Simulation summary

Na₆O₇Ti₂ [#13] by the RPA on the volume (on PBEsol's orbitals) -> V_RPA 14.23 Å³ per atom
As₂Ca₂Cd [#36], (130) surface plane by r2SCAN+rVV10 -> surface energy γ 0.85 J/m^2